Simulation summary

According to TASK, an O vacancy near the interface of amorphous SiO2 on amorphous InGaZnO4 (model 2) (1.8 Å into the amorphous SiO2 from interface 2, at a site bonded to 1 In + 1 Si) (remark: one site in one model; a metastable level in HSE06; not converged with the cell's size; the same calculation in HSE06 missed its lab check) has a (+2/+1) charge transition level above the VBM of amorphous InGaZnO$_4$ of 2.43 eV.
At the HISS level, Cu on Ga's site near the interface of amorphous Al2O3 on amorphous InGaZnO4 (1.9 Å into the amorphous InGaZnO4 from interface 1) (remark: one site in one model; a metastable level in HSE06; includes a wider rearrangement of the stack; its depth differs with its charge; the same calculation in HSE06 missed its lab check) shows a (+2/+1) charge transition level above the VBM of amorphous InGaZnO$_4$ of 1.58 eV and a (+1/0) charge transition level above the VBM of amorphous InGaZnO$_4$ of 2.01 eV.
According to hybrid DFT (HSE06), a-HfO$_2$/a-InGaZnO$_4$ interface with a nearby oxygen vacancy (0.0 Å into the amorphous HfO2 from interface 1) (remark: one site in one model; one charge is only metastable; includes a wider rearrangement of the stack; a lower structure may be missing; this method missed its lab check) has a (+2/+1) charge transition level above the VBM of amorphous InGaZnO$_4$ of 4.13 eV and a (+2/0) charge transition level above the VBM of amorphous InGaZnO$_4$ of 3.41 eV.